{"formula": "an O vacancy with added 2 H near the interface of amorphous Al2O3 on monolayer WSe2", "case": "1.7 Å into the amorphous Al2O3 from interface 1", "xc": "TASK", "remark": "one site in one model; shallow levels aren't counted; includes a wider rearrangement of the stack", "stable defect charge at E_F = E_V of 1L-WSe2 [e]": 2, "q_stable (E_F = E_CBM of monolayer WSe2) [e]": 0.00}